Simulation summary

Task: estimate the rev-vdW-DF2//r2SCAN+rVV10 result for the reaction Sc* + 3 F* + H2O(g) → Sc vacancy + ScF2(OH)(g) + HF(g) at a top Sc atom (originally bonded to 5 F) on ScF$_3$(100) (5-fold-coordinated site) (lateral cell area of 1.62 nm²) (remark: r2SCAN+rVV10 missed its lab check on which materials etch; includes a rearrangement of the surface; the vacancy's form may be peculiar to r2SCAN+rVV10).
Answer: overall reaction energy per atom removed 5.63 eV

Q: What does RPBE//r2SCAN+rVV10 give for the reaction Sn* + 4 F* + 2 HCOOH(g) → Sn vacancy + SnF2(HCOO)2(g) + 2 HF(g) at a top Sn atom (originally bonded to 6 F) on SnF$_4$(001) (lateral cell area of 1.65 nm²) (remark: r2SCAN+rVV10 missed its lab check on which materials etch)?
A: The overall reaction energy per atom removed is 1.36 eV.